r2SCAN+rVV10 run on antipolar orthorhombic (Pbca) ZrO2 with Bi on 6.25% of the cation sites and compensating vacancies on 1.56% of the O sites, stress-free, one quasi-random Zr30Bi2O63 cell finished: unit-cell volume per cation site = 34.14 Å³
LAK on r2SCAN geometries run on amorphous In-Ga-Zn-O (In:Ga:Zn = 2:1:2), Zn atom (bonded to 4 O; 3.04 Å from the defect) at interstitial H (charge +1; as a hydroxyl; nearest metals In at 2.6 Å, In at 2.7 Å, Zn at 2.7 Å, Zn at 2.8 Å and Zn at 3.0 Å) (remark: such values missed their lab check; a learned potential made the glass) finished: QCC C_Q for Zn-67 = -22.1 MHz
transition-state theory on optB88-vdW//r2SCAN+rVV10 run on bare copper(111), methoxo(methyl)bis(methylcyclopentadienyl)hafnium adsorbed on a full inhibitor layer of acetic acid (bound by AcOH → C2H3O2* + ½ H2; 6.7 per nm²), 1.48 nm² supercell (remark: not checked against measurements; with estimated vibrations) finished: base-10 logarithm of the rate constant for desorption of the intact molecule in s⁻¹ at 150 °C = 10.6, base-10 logarithm of the rate constant for desorption of the intact molecule in s⁻¹ at 250 °C = 12.2
harmonic transition-state theory on RPBE//rev-vdW-DF2 run on decomposition of chemisorbed or physisorbed C2H6 to surface-bound C2H5 and H on Co/Si-terminated CoSi2(110) finished: lg(k_rev/s⁻¹) at 300 °C, site-normalised, unit coverages = 6.4, log10 of the reaction probability per gas-surface collision at 300 °C = -13.2
HSE06 run on monoclinic ZrO2, oxygen divacancy, charge -1, spin 1/2, on the O site with 4 Zr at a mean 2.21 Å and the O site with 4 Zr at a mean 2.21 Å, about Ci symmetry, nucleus: Zr with 6 O at 2.05 to 2.26 Å, 3.46 Å from the atom with the most spin, mean of 2 alike (remark: hardly checked against measurements for such a metal; the orbital term is left out, and may be large; the isotropic part lacks core polarization) finished: ⁹¹Zr anisotropic hyperfine coupling constant b (A∥ = a + 2b) = -1.56 MHz
PBEsol run on wurtzite AlN alloyed with Sc at 8.33% of the cation sites, (0001) film, in-plane biaxial strain -1%, a single quasi-random Al44Sc4N48 configuration (remark: the same calculation in r2SCAN+rVV10 missed its lab check) finished: high-frequency relative permittivity ε_∞ perpendicular to c = 4.74, ε∞ (E ∥ c) = 5.00
PBEsol on r2SCAN geometries run on Ti2CN (space group I4_1/amd, #141), vacancy-assisted silicon migration, ordered-alloy cell, substitutional defect at Ti as a complex with a Ti monovacancy (remark: not checked against measurements) finished: solute–vacancy binding enthalpy at 0 K (positive when the pair is bound) = 0.32 eV
CCSD(T)//ωB97X-D3(BJ) run on gas-phase electron–VO(OH)3 collision process yielding the V(OH)3⁺ fragment ion, a neutral O atom and 2 free electrons (remark: not checked against measurements; some of this molecule's thresholds have a large triples correction) finished: thermochemical threshold at 0 K = 14.01 eV
HSE06-D3(BJ)//r2SCAN+rVV10 run on amorphous HfO2 with 6.7 OH per nm², reaction O-H* + HfCpCl3 → O-HfCl3* + CpH (HfCpCl3 = trichloro(cyclopentadienyl)hafnium) at a full inhibitor layer of bis(dimethylamino)dimethylsilane (bound by SiMe2(NMe2)2 + H* → SiC4H12N* + C2H7N; 1.7 per nm²), less one molecule per cell,, 1.19 nm² cell (remark: not checked against measurements; includes a rearrangement of the surface; one patch of a glass that a learned potential made; other bonds change too) finished: reaction energy to the adsorbed products, relative to the separated reactants = -1.85 eV
r2SCAN+rVV10 run on Si dangling bond back-bonded to two Si and one O near the SiO2/Si(001) interface, 1.2 Å into the Si from interface 1, total charge 0, reaction: Si-H + HF → Si-F + H2 (remark: one path at one site in one model; the reactants have a lower arrangement; not checked against measurements) finished: E_a,fwd = 1.04 eV, reaction energy = -1.29 eV
r2SCAN run on MgO (magnesium oxide) (space group Fm-3m, #225), chromium-on-magnesium substitution finished: local magnetic moment on the Cr atom in charge state +1, within its PAW sphere = 2.63 Bohr magnetons, local magnetic moment on the Cr atom in charge state 0, within its PAW sphere = 3.35 Bohr magnetons
rev-vdW-DF2 run on RhSi (space group Pnma), (001) surface, outer planes as cut: Rh/Si/Si/Rh at depths of 0.0/0.9/1.7/2.6 Å, axes: 5.6 × 3.1 × 6.4 Å (remark: not checked against measurements) finished: vacuum work function = 4.82 eV
r2SCAN run on hydrogen interstitial (H_i) in a-In-Ga-Zn-O with In:Ga:Zn = 1:3:2, defect charge +1, hydroxyl bridging Ga and Zn via its O, with bonds of 1.88 and 1.96 Å respectively, H to next O 1.68 Å (remark: a learned potential made the glass; this method's wavenumbers just missed their lab check) finished: harmonic O-H stretching frequency = 3003 1/cm, O–H distance = 1.002 angstrom, Bader charge of the hydrogen atom = 0.62 e
r2SCAN run on diamond cubic Si, vanadium on a lattice site, lowest-energy configuration for each charge state (remark: the spin is unsure) finished: lowest eigenvalue of the elastic dipole tensor in charge state 0 (positive for lattice expansion) = 2.3 eV, intermediate eigenvalue of the elastic dipole tensor in charge state 0 (positive for lattice expansion) = 2.3 eV, elastic dipole tensor, max. principal value (q = 0, > 0 for expansion) = 5.0 eV
rev-vdW-DF2 on r2SCAN+rVV10 geometries run on organosilicate glass (SiCOH) with CH3/Si = 1/3 (Si30C10O55H30 model), reaction Si-CH3 + H2O → Si-OH + CH4 of one molecule with one Si-CH3 bond, at one 1.83 Å bond picked as typical, with the attacked Si bonded to O at 1.61, O at 1.63, O at 1.65 and C at 1.83 Å, and the leaving C to 3 H and 1 Si at angles of 110°, 111° and 112° to the bond (remark: barely checked against measurements; the glass is a bond-switching model; probably about 0.2 eV too low, to judge by coupled cluster on molecules) finished: E(TS) − E(free molecule) − E(empty glass) = 1.82 eV, barrier height from the molecule's lowest-energy configuration adjacent to the bond = 2.24 eV
binary-encounter-Bethe (BEB) theory on Hartree-Fock orbitals with an ωB97M-V threshold run on gaseous ZrCl3(OSiMe3), name: trichloro(trimethylsiloxo)zirconium (remark: not checked against measurements; Hartree-Fock's electronic state may differ from DFT's) finished: total cross section for ionization by electron impact at 100 eV = 24.3 Å², total cross section for ionization by electron impact at 200 eV = 19.2 Å², total cross section for ionization by electron impact at 500 eV = 11.2 Å², total cross section for ionization by electron impact at 1000 eV = 6.80 Å²
PBEsol run on carbon at the coincidence-lattice interface between the (0001) face of Ru and the (001) face of TiN, one impurity atom per 1.01 nm², near-coincidence match of 16:11 surface cells, in-plane rotation 4.3°, misfit accommodated by straining TiN 3.1% and -0.2% (remark: the same calculation in r2SCAN missed its lab check; an idealized interface, with no sites tried inside the TiN) finished: change in ideal work of separation per segregant atom, Rice-Wang thermodynamic model, segregant on the TiN fracture surface (negative if embrittling) = 1.66 eV
HSE06 on r2SCAN+rVV10 geometries run on wurtzite GaN alloyed with Lu at 41.7% of the cation sites, no applied stress, one quasirandom Ga28Lu20N48 supercell, lowest-energy route found for polarity inversion of 48 f.u., path unconstrained finished: theoretical band-gap energy (at the transition state) = 2.65 eV
BEEF-vdW on rescaled rev-vdW-DF2 geometries run on subsurface interstitial H under the Ni-terminated δ-Ni2Si(100) surface, axes b < a < c, 1.9 H atoms/nm², most stable site 2.15 to 4.3 Å deep (remark: the same calculation in rev-vdW-DF2 missed its lab check on pure metals; the clean slab may be magnetic) finished: absorption energy per H atom with respect to H2 gas (negative when exothermic) = 1.04 eV
rev-vdW-DF2 run on CH3O adsorbate on Al-terminated γ-TiAl (110) finished: nearest surface Al distance from adsorbate O = 1.89 angstrom, internal C-H bond length of the adsorbate = 1.10 angstrom, internal C-O bond length of the adsorbate = 1.45 angstrom
ωB97M-V//ωB97X-D3(BJ) run on gaseous W(OMe)2⁻, quartet, anion of: dimethoxotungsten (remark: the ion is at best metastable) finished: doublet–quartet electronic energy gap (E_D − E_Q) = 0.28 eV
PBEsol run on W (space group Im-3m), step along [1-11] on the (110) surface, unreconstructed, one layer high, from the vicinal (5 4 -1) surface with terraces 11.6 Å wide (remark: the same calculation in r2SCAN+rVV10 missed its lab check) finished: step formation energy E_step per unit cell along the step = 548 meV, ledge energy per unit length = 200.3 meV/Å
harmonic transition-state theory on rev-vdW-DF2 run on surface reaction CCHC(O)CHCCHC_ads → CCHCCHCO_ads + CHC_ads over Ru(0001) (remark: this method missed its lab check on barriers) finished: log10(k_f/s⁻¹) at 200 °C = 1.9, log10(k_f/s⁻¹) at 300 °C = 4.0, log10(k_f/s⁻¹) at 400 °C = 5.4, lg(k_rev/s⁻¹) at 300 °C, site-normalised, unit coverages = 3.7
LAK with a full core hole on r2SCAN geometries run on glassy InGaZnO4, O atom (neighbours Ga at 1.83 Å (which has 4 O), Zn at 1.95 Å (5 O), Zn at 1.98 Å (4 O)), lower-energy rearrangement of defect-free quenched sample 8, with a broadening of 1 eV, photon energies calibrated to the peak measured for ZnO (remark: not checked against measurements; a learned potential made the glass) finished: O K-edge XANES peak height (absolute cross section, peak 1 of 3) = 1.07 Mb, oxygen K-edge photoabsorption cross section at peak 2 of 3 = 0.55 Mb, O K-edge NEXAFS cross section at the 3rd of 3 maxima = 0.49 Mb
transition-state theory on r2SCAN+rVV10 run on amorphous Si3N4 with 4.3 NH2 and 4.3 NH per nm², reaction triazole → C2H2N3* + H* (by N-H scission, opening one of the surface's Si-N bonds; triazole = 1,2,4-triazole), 1.16 nm² cell, gas at 10 Pa (remark: this method missed its lab check on sticking probabilities; a lower path may exist; an unconfirmed saddle; its edge-sharing tetrahedra may be unusually reactive; one patch of a glass that a learned potential made; the slab has a lower form; with estimated vibrations) finished: Arrhenius E_a of the reaction from the adsorbed state at 250 °C = 0.88 eV, log10 of the prefactor of the reaction from the adsorbed state in s⁻¹ at 250 °C = 12.4, decadic logarithm of the rate coefficient in s⁻¹ for reaction out of the adsorbed state at 250 °C = 3.9, lg(k_rev/s⁻¹), T = 250 °C = 5.7, log10 of the forward turnover frequency in s⁻¹ at 250 °C, neglecting the reverse reaction = 0.7
r2SCAN run on non-crystalline Ga-Zn oxide of metal composition Ga:Zn = 1:1, Zn atom (bonded to 5 O; 2.98 Å from the defect) at an O vacancy holding two H (charge 0; as two H on metals; the missing O was bonded to 2 Ga and 2 Zn; nearest metals Ga at 1.9 Å, Zn at 2.3 Å, Zn at 2.7 Å, Zn at 3.0 Å and Ga at 3.0 Å) (remark: such values missed their lab check; a learned potential made the glass) finished: QCC C_Q for Zn-67 = -15.5 MHz, electric-field-gradient (EFG) asymmetry η = 0.84
LAK ΔSCF on r2SCAN geometries run on amorphous In-Zn oxide (In:Zn = 1:5), Zn atom (neighbours O at 2.03, 2.06, 2.14 and 2.16 Å; H at 1.64 Å; nearest metal Zn at 2.62 Å; 1.64 Å from the defect) at interstitial H (charge -1; as H on metal; nearest metals Zn at 1.6 Å, Zn at 1.7 Å, Zn at 2.7 Å, Zn at 2.7 Å and Zn at 2.8 Å) (remark: not checked against measurements; a learned potential made the glass; usually not the lowest form at this charge; without the cell's charged background, about 0.2 eV higher per unit of positive charge) finished: Zn 2p BE shift vs. mean Zn BE of the defect-free film = 0.16 eV
r2SCAN+rVV10 run on pseudomorphic Ni on fcc Co(100) (remark: this method missed its lab check on wetting) finished: ΔE_f (ML 1) per atom vs. unstrained bulk metal, negative for wetting = 0.04 eV, formation energy per atom of monolayer 2 relative to the unstrained bulk metal = 0.06 eV, formation energy per atom of monolayer 3 relative to the unstrained bulk metal = -0.03 eV, first-monolayer wetting energy per unit area relative to the bulk metal (negative = wetting) = 0.09 J/m², E_b per atom at 1 ML vs. free atoms (positive = bound) = 4.81 eV, subsurface burial energy of the first monolayer, per atom (negative if burial is favored) = 0.04 eV
HSE06 ΔSCF on r2SCAN geometries run on amorphous In-Ga-Zn-O (In:Ga:Zn = 5:1:3), hydroxyl's O at interstitial H (charge -1; with two electrons trapped on metals) (remark: a learned potential made the glass; most sites may ionize in a larger cell; some sites aren't minima in HSE06; most sites include a lasting rearrangement of the glass; most sites are probably less stable than at charge +1) finished: 1σ width of the O 1s core-level shift (CLS) distribution for 16 sites = 0.54 eV
r2SCAN+rVV10 run on model SiOCH: methylated a-SiO2, 2.8 Si-CH3 nm⁻², 1.4 OH nm⁻², reaction OH* + HCOOH → O2CH* + H2O, 1.45 nm² supercell (remark: one patch of a glass that a learned potential made; the saddle covers only part of the step; the slab may have a lower form) finished: d_TS(H–O) of the bond formed in the reaction = 1.23 angstrom, d_TS(Si–O) of the bond formed in the reaction = 1.88 angstrom, O–H separation at the saddle point for the bond that breaks = 1.17 angstrom, Si–O separation at the saddle point for the bond that breaks = 1.78 angstrom, lower bound on the imaginary frequency of the transition state = 314 1/cm, zero-point energy correction to the transition-state energy relative to the separated reactants = -0.01 eV
PBEsol run on RP-phase Sr4Ti3O10 with 1 Zr_Ti per 2 f.u., space group C2/m, zero stress (remark: not checked against measurements) finished: lowest optical phonon frequency ω(Γ) for the 34-atom cell with no LO-TO correction = 29 1/cm, Gamma-point frequency of the top optical branch (34-atom cell, nonanalytic term omitted) = 813 1/cm
PBE0-D3(BJ) run on the gas-phase reaction Sr(OEt)2 → Sr(OH)(OEt) + C2H4 (remark: not checked against measurements) finished: ΔH_298K for the reaction = 70.6 kJ/mol, molar reaction entropy Δ_rS_m at 298 K and 1 bar = 149 J/(mol K)